{"compound": "MgCoGa", "space_group": "No. 107", "method": "LDA", "magnetic moment [μ_B/atom]": 0.1}
{"compound": "Mg2CdZnSe4", "space_group": "No. 115", "system": "-1% (110) biaxial strain", "method": "MACE-MPA-0 (machine-learned potential)", "E_strain [meV/atom]": 0.838, "avg. in-plane stress (+ = tension) [GPa]": -0.501}